formula	theory	result
four-coordinate N with Nb and Si neighbors in HfO₂ (Δμ(O) = −3.35 eV)	HSE06	thermal depth of the first trapped electron 1.36 eV; vertical trap depth of the first electron 2.27 eV; correlation energy (U) 0.231 eV; E_binding 0.966 eV
complex of a 4-fold coordinated vacancy with neighboring Ti and Mg atoms in Y₂O₃ for Δμ(O) = −4 eV	HSE06	thermal depth of the first trapped electron 2.21 eV; correlation energy (U) 0.495 eV; E_binding 2.01 eV
F_3c with Ge and Y neighbors in ZrO₂ (Δμ(O) = −3.7 eV)	VASP (PBEsol, Makov-Payne)	thermal depth of the first trapped electron 0.791 eV; vertical trap depth of the first electron 2.13 eV; E_binding 0.598 eV